At the r²SCAN level, BaPbP2O7 [Pnma] shows an electron density-of-states effective mass of 3.6 m_e, a N_C (300 K) of 1.7e+20 per cm³, an E_CB2 − E_CB1 of 0.00 eV, a m_h* of 5.8 m_e, a density-of-states mass m_d* for holes of 6.6 m_e and an effective density of states in the valence band at room temperature of 4.3e+20 per cm³. According to r²SCAN, Ca2MnSe3 [Pnma] has an electron density-of-states effective mass of 0.78 m_e, a N_C (300 K) of 1.7e+19 per cm³, a separation between the lowest conduction band and the next one of the same spin of 0.01 eV, a m_h* of 2.3 m_e, a density-of-states mass m_d* for holes of 1.9 m_e and an effective density of states in the valence band at room temperature of 6.8e+19 per cm³.